Calculated properties

At the PBEsol+DMFT level, a substitutional aluminum impurity at the gallium site (Al_Ga) in Ga3MnBa (space group P4/mmm) (1/18 substitution) shows a largest lasting moment of a d shell in the paramagnet of 0.750 μB and a largest instantaneous moment of a d shell of 2.221 μB.

According to PBEsol+DMFT, the Ag2Mn2AsS6 (110) surface (space group C2/m) (t_film = 15.2 Å) (remark: not the ground state) has a largest lasting moment of a d shell in the paramagnet of 3.814 μB and a largest instantaneous moment of a d shell of 3.947 μB.

At the PBEsol+DMFT level, an isolated sheet of β-H2CoO2 (2-layer-thick film) shows a largest lasting moment of a d shell in the paramagnet of 2.874 μB and a largest instantaneous moment of a d shell of 2.896 μB.

According to PBEsol+DMFT, a substitutional phosphorus impurity at the oxygen site (P_O) (next to 3 Ga and 1 Ni) in inverse spinel nickel gallium oxide (space group Imma) (1/16 substitution) (remark: not the ground state) has a largest lasting moment of a d shell in the paramagnet of 1.882 μB and a largest instantaneous moment of a d shell of 1.914 μB.

According to PBEsol+DMFT, SnFeMnF6 (space group C2) has a largest lasting moment of a d shell in the paramagnet of 4.912 μB and a largest instantaneous moment of a d shell of 4.920 μB.

At the PBEsol+DMFT level, a substitutional scandium impurity at the nickel site (Sc_Ni) in trirutile-type nickel tantalate (1/4 substitution) shows a largest lasting moment of a d shell in the paramagnet of 1.874 μB and a largest instantaneous moment of a d shell of 1.915 μB.

According to PBEsol+DMFT, the (001) surface of VMo2 (space group C2/m) (4.4 Å film) has a largest lasting moment of a d shell in the paramagnet of 0.293 μB, a largest instantaneous moment of a d shell of 1.887 μB and a mass enhancement of the quasiparticles of 1.225.

At the PBEsol+DMFT level, Ba3FeTa2O9 (space group P-3m1) shows a largest lasting moment of a d shell in the paramagnet of 3.839 μB and a largest instantaneous moment of a d shell of 3.865 μB.

At the PBEsol+DMFT level, a substitutional silver impurity at the iridium site (Ag_Ir) (site 2 of 2) in Ir4MnV3 (space group Cmmm) (1/16 substitution) shows a largest lasting moment of a d shell in the paramagnet of 2.349 μB and a largest instantaneous moment of a d shell of 2.948 μB.

According to PBEsol+DMFT, a substitutional iridium impurity at the ruthenium site (Ir_Ru) in FeSi-type ruthenium monosilicide (25% Ir-doped) has a largest lasting moment of a d shell in the paramagnet of 0.129 μB and a largest instantaneous moment of a d shell of 1.423 μB.

According to PBEsol+DMFT, a substitutional titanium impurity at the platinum site (Ti_Pt) in Al3Pt2 (space group P-3m1) (1/18 substitution) has a largest lasting moment of a d shell in the paramagnet of 0.576 μB and a largest instantaneous moment of a d shell of 1.762 μB.

According to PBEsol+DMFT, a substitutional silver impurity at the nickel site (Ag_Ni) (site 3 of 4) in CuNi2Co4 (space group P3m1) (25% Ag-doped) has a largest lasting moment of a d shell in the paramagnet of 1.080 μB and a largest instantaneous moment of a d shell of 1.682 μB.